Compound	Symmetry	System	Method	Magnetic moment [μB/atom]
LiVSe2	R-3m	at 4 GPa	GGA-PBE	0.50
K2CuFeBr6	P4/mmm	-	MS2	0.32